Relaxed structures from a DFT study of the reaction O-H* + Ga(NEt2)3 → O-Ga(NEt2)2* + HNEt2 (first ligand exchange) on hydroxylated β-Ga2O3(010), with 5.8 terminal OH and 5.8 bridging OH per nm²

They can include metastable forms and reference structures, such as a clean host or a free molecule. Learned potentials proposed many of the starting structures, and made any amorphous part.

A slab (C8Ga49H51N2O88), relaxed in r2SCAN+rVV10 with the first 64 atoms held:
198
Lattice="11.595 0 0 -2.9132 11.8541 0 0 0 32.5" pbc="T T F"
H 0.086 2.013 6
H 5.876 2.017 6.003
H 3.481 5.823 6.08
H 9.279 5.826 6.08
H 0.776 6.104 6.14
H 6.575 6.106 6.142
H 3.143 9.469 6.338
H 8.938 9.467 6.337
O 2.661 6.245 6.366
O 8.458 6.245 6.366
O -0.102 5.953 6.536
O 5.697 5.956 6.538
O 2.764 10.25 6.752
O 8.56 10.249 6.75
O -0.211 1.915 6.909
O 5.583 1.913 6.912
H -0.789 7.461 7.334
H 5.008 7.463 7.335
H 4.661 0.448 7.402
H 10.461 0.448 7.402
H -1.98 11.414 7.382
H 3.818 11.414 7.382
H 4.384 3.201 7.571
H 10.173 3.206 7.567
Ga 0.117 4.928 8.009
Ga 5.914 4.929 8.009
Ga 2.827 6.977 7.999
Ga 8.624 6.977 8
O 1.466 0.061 8.066
O 7.262 0.062 8.067
O -1.32 7.886 8.054
O 4.476 7.888 8.054
O 1.3 11.826 8.138
O 7.098 11.827 8.137
O 1.547 3.789 8.156
O 7.344 3.789 8.156
O 4.306 3.982 8.152
O 10.102 3.982 8.155
O 1.374 8.075 8.206
O 7.172 8.075 8.206
Ga 1.709 9.922 8.244
Ga 7.506 9.922 8.244
Ga 1.116 1.959 8.26
Ga 6.912 1.959 8.261
Ga 2.921 4.041 9.534
Ga 8.717 4.042 9.535
Ga 4.236 1.048 9.644
Ga 10.034 1.049 9.644
O 2.686 2.036 9.598
O 8.483 2.036 9.598
O 0.06 5.902 9.586
O 5.857 5.903 9.587
O 2.857 5.961 9.554
O 8.654 5.961 9.554
Ga -0.03 7.827 9.558
Ga 5.768 7.827 9.558
O 0.17 9.834 9.603
O 5.967 9.835 9.604
Ga -1.381 10.825 9.586
Ga 4.416 10.825 9.586
O 2.834 9.941 9.747
O 8.632 9.941 9.747
O 0.026 1.931 9.768
O 5.823 1.93 9.769
O 9.949 3.982 11.047
O -1.293 7.887 11.039
O 4.508 7.875 11.042
O 1.543 3.848 11.139
O 7.341 3.85 11.128
O 4.151 3.983 11.055
Ga -0.033 4.839 11.071
Ga 5.765 4.843 11.079
Ga 2.898 7.003 11.07
Ga 8.699 7.004 11.071
O 1.328 8.014 11.137
O 7.13 8.01 11.14
O 4.395 11.816 11.149
O 4.272 0.049 11.188
O 10.075 0.046 11.188
Ga 1.328 1.874 11.223
Ga 7.128 1.871 11.213
Ga 1.543 9.991 11.206
Ga 7.347 9.989 11.217
O -1.404 11.818 11.156
O 8.577 2.06 12.644
Ga 2.995 4.046 12.578
Ga 8.782 4.051 12.56
O 0.043 5.906 12.571
O 5.85 5.888 12.593
O 2.814 5.962 12.589
O 8.617 5.968 12.592
Ga -0.131 7.823 12.567
Ga 5.68 7.805 12.569
O 0.084 9.814 12.649
O 5.895 9.789 12.646
Ga 4.353 1.06 12.731
Ga 10.153 1.06 12.733
O 5.96 1.938 12.737
O 2.779 2.063 12.661
O 2.696 9.942 12.733
Ga -1.487 10.819 12.712
Ga 4.321 10.789 12.686
O 0.176 1.918 12.751
O 8.503 9.939 12.754
O 4.287 3.999 14.041
O 10.09 4.008 14.001
O 4.396 7.842 14.005
O -1.429 7.86 14.02
Ga 0.077 4.9 14.092
Ga 5.875 4.885 14.13
Ga 2.791 6.995 14.113
Ga 8.588 6.959 14.139
O 1.215 7.949 14.141
Ga 7.225 1.893 14.214
O 1.63 3.915 14.185
O 7.443 3.917 14.152
O 7.037 7.948 14.185
Ga 1.43 9.973 14.222
Ga 7.238 9.95 14.245
O 4.389 11.818 14.208
O 4.285 0.049 14.277
O 10.08 0.023 14.254
Ga 1.427 1.904 14.262
O -1.425 11.832 14.266
Ga 8.992 3.992 15.509
Ga -0.313 7.85 15.526
O 2.813 2.176 15.616
O 8.602 2.156 15.589
Ga 3.181 4.04 15.551
O 2.806 5.949 15.649
O 0.077 5.954 15.621
Ga 5.459 7.854 15.551
O 0.056 9.699 15.594
O 5.847 9.703 15.623
O 2.834 9.783 15.585
O 0.054 1.945 15.678
O 5.944 1.971 15.713
O 5.867 5.945 15.652
O 8.642 5.886 15.675
Ga 10.021 1.024 15.811
Ga 4.292 1.125 15.794
O 8.548 9.916 15.766
Ga -1.39 10.809 15.804
Ga 4.4 10.829 15.776
H -0.049 2.751 16.221
H -0.38 5.469 16.348
H 3.339 6.461 16.333
H 6.494 1.515 16.406
H 5.378 5.456 16.363
H 9.165 6.389 16.362
H 2.484 9.616 16.475
H 8.006 10.323 16.483
O 10.31 4.03 16.867
O 4.319 4.163 17.013
O -1.371 7.548 17.024
O 4.364 7.555 17.015
O 7.176 0.075 17.182
O 10.18 0.007 17.297
O 4.322 0.166 17.364
H -1.803 8.332 17.375
H 3.962 8.341 17.43
O -1.172 11.511 17.459
H 0.473 11.845 17.644
H 0.996 0.2 17.739
H 6.387 11.747 17.688
H 9.992 3.914 17.768
H 3.91 4.52 17.806
H 1.012 9.385 17.784
H 7.942 2.069 18.212
H 1.732 7.933 18.477
Ga 2.996 11.557 18.471
C 1.579 9.012 18.644
H 5.617 9.445 18.622
N 2.894 9.664 18.651
H 5.591 2.716 18.868
H 7.842 3.664 18.986
C 7.718 2.587 19.146
C 6.293 2.3 19.608
H 3.779 8.039 19.629
C 5.186 9.667 19.602
C 3.766 9.135 19.71
H -0.234 8.658 19.753
H 5.216 10.749 19.76
N 6.059 0.885 19.89
H 8.439 2.258 19.899
C 0.708 9.195 19.883
H 3.258 0.715 19.971
H 0.472 10.25 20.041
H 5.819 9.21 20.363
H 6.115 2.857 20.538
H 3.726 2.258 20.681
H 3.381 9.366 20.715
C 3.738 1.177 20.838
H 1.189 8.811 20.784
C 5.168 0.663 21.017
H 2.225 11.443 21.229
H 3.129 0.959 21.719
H 5.601 1.14 21.91

A slab (C8Ga49H51N2O88), relaxed in r2SCAN+rVV10 with the first 64 atoms held:
198
Lattice="11.595 0 0 -2.9132 11.8541 0 0 0 32.5" pbc="T T F"
H 0.086 2.013 6
H 5.876 2.017 6.003
H 3.481 5.823 6.08
H 9.279 5.826 6.08
H 0.776 6.104 6.14
H 6.575 6.106 6.142
H 3.143 9.469 6.338
H 8.938 9.467 6.337
O 2.661 6.245 6.366
O 8.458 6.245 6.366
O -0.102 5.953 6.536
O 5.697 5.956 6.538
O 2.764 10.25 6.752
O 8.56 10.249 6.75
O -0.211 1.915 6.909
O 5.583 1.913 6.912
H -0.789 7.461 7.334
H 5.008 7.463 7.335
H 4.661 0.448 7.402
H 10.461 0.448 7.402
H -1.98 11.414 7.382
H 3.818 11.414 7.382
H 4.384 3.201 7.571
H 10.173 3.206 7.567
Ga 0.117 4.928 8.009
Ga 5.914 4.929 8.009
Ga 2.827 6.977 7.999
Ga 8.624 6.977 8
O 1.466 0.061 8.066
O 7.262 0.062 8.067
O -1.32 7.886 8.054
O 4.476 7.888 8.054
O 1.3 11.826 8.138
O 7.098 11.827 8.137
O 1.547 3.789 8.156
O 7.344 3.789 8.156
O 4.306 3.982 8.152
O 10.102 3.982 8.155
O 1.374 8.075 8.206
O 7.172 8.075 8.206
Ga 1.709 9.922 8.244
Ga 7.506 9.922 8.244
Ga 1.116 1.959 8.26
Ga 6.912 1.959 8.261
Ga 2.921 4.041 9.534
Ga 8.717 4.042 9.535
Ga 4.236 1.048 9.644
Ga 10.034 1.049 9.644
O 2.686 2.036 9.598
O 8.483 2.036 9.598
O 0.06 5.902 9.586
O 5.857 5.903 9.587
O 2.857 5.961 9.554
O 8.654 5.961 9.554
Ga -0.03 7.827 9.558
Ga 5.768 7.827 9.558
O 0.17 9.834 9.603
O 5.967 9.835 9.604
Ga -1.381 10.825 9.586
Ga 4.416 10.825 9.586
O 2.834 9.941 9.747
O 8.632 9.941 9.747
O 0.026 1.931 9.768
O 5.823 1.93 9.769
O 4.159 3.975 11.045
O -1.289 7.876 11.033
O 4.508 7.889 11.034
O 1.546 3.841 11.126
O 7.338 3.846 11.143
O 9.947 3.98 11.053
Ga -0.032 4.836 11.074
Ga 5.766 4.849 11.08
Ga 2.904 7.015 11.054
Ga 8.696 7.008 11.066
O 1.333 8.014 11.137
O 7.13 8.02 11.141
O 4.27 0.05 11.189
O 10.07 0.053 11.189
Ga 1.328 1.864 11.211
Ga 7.125 1.869 11.221
Ga 1.548 9.995 11.21
Ga 7.34 9.999 11.234
O -1.399 11.815 11.156
O 4.394 11.816 11.164
Ga 2.987 4.042 12.549
Ga 8.786 4.05 12.571
O 0.051 5.884 12.584
O 5.845 5.919 12.581
O 2.824 5.956 12.556
O 8.598 5.963 12.581
Ga -0.121 7.803 12.554
Ga 5.679 7.85 12.56
O 0.093 9.796 12.645
Ga 4.362 1.047 12.738
Ga 10.146 1.052 12.738
O 0.164 1.928 12.735
O 2.787 2.055 12.662
O 8.573 2.063 12.674
O 5.884 9.811 12.659
O 2.696 9.965 12.74
Ga -1.475 10.809 12.714
Ga 4.323 10.812 12.724
O 5.976 1.908 12.752
O 8.504 9.95 12.75
O 4.293 4.023 14.004
O 10.073 4.018 14.03
O -1.418 7.829 13.976
O 4.373 7.843 13.999
O 1.643 3.928 14.134
Ga 0.072 4.892 14.125
Ga 5.875 4.919 14.107
Ga 2.788 6.951 14.084
Ga 8.577 6.978 14.113
Ga 1.415 1.887 14.214
O 7.421 3.922 14.189
O 1.229 7.918 14.15
O 7.017 7.964 14.173
Ga 1.417 9.944 14.23
O 4.298 0.028 14.285
O 10.075 0.049 14.277
Ga 7.225 1.917 14.259
O -1.395 11.829 14.255
O 4.357 11.838 14.305
Ga 7.379 9.971 14.361
Ga 3.172 4.012 15.487
Ga 8.99 4.019 15.548
Ga -0.353 7.849 15.514
Ga 5.482 7.878 15.496
O 5.823 1.999 15.633
O 0.044 2.09 15.616
O 2.747 2.187 15.633
O 8.594 2.167 15.646
O 2.805 5.892 15.634
O 8.586 5.918 15.644
O 0.068 9.682 15.595
O 2.823 9.796 15.589
O 0.054 5.946 15.669
O 5.843 5.979 15.655
O 5.866 9.716 15.675
Ga 4.194 1.079 15.791
Ga 10.056 1.072 15.829
O 8.601 9.826 15.762
Ga -1.444 10.75 15.799
Ga 4.398 10.771 15.789
H 2.957 8.964 16.087
H 5.772 2.78 16.209
H 3.289 6.403 16.334
H 9.124 6.458 16.309
H -0.465 5.448 16.357
H 5.355 5.494 16.362
H 0.523 2.138 16.453
O 4.15 7.771 16.841
H 9.395 8.406 16.781
O 4.452 4.093 16.888
O -1.573 7.667 16.917
O 10.135 4.171 17.02
H 7.656 11.048 16.957
O 10.251 0.054 17.3
O 4.474 0.344 17.421
O -1.137 11.652 17.355
O 3.961 11.364 17.544
H 2.994 11.737 17.492
H 4.446 8.026 17.741
H 0.723 11.8 17.72
H 0.932 0.035 17.759
H 4.154 3.819 17.759
H 9.702 4.529 17.8
H 6.839 7.396 17.886
H 1.48 9.317 17.89
H 6.449 9.877 18.18
H 8.247 8.231 18.545
H 0.254 8.368 18.707
C 7.213 7.953 18.752
C 1.2 8.891 18.863
C 6.398 9.203 19.036
Ga 3.753 10.269 19.038
H 1.945 8.148 19.167
N 4.976 8.949 19.328
H 3.538 6.569 19.498
H 5.254 6.189 19.571
H 7.224 7.271 19.605
H 0.324 10.722 19.551
H 6.86 9.733 19.881
C 1.071 9.992 19.899
H 4.494 0.766 20.04
C 4.429 6.638 20.125
N 2.349 10.654 20.136
C 4.719 8.09 20.495
H 6.147 0.629 20.624
C 5.159 0.154 20.669
H 0.682 9.568 20.835
H 4.256 6.045 21.026
H 3.864 8.489 21.053
H 5.581 8.142 21.172
C 4.665 0.173 22.11
H 0.749 11.604 22.184
H 4.622 1.197 22.487
H 2.415 11.445 22.752
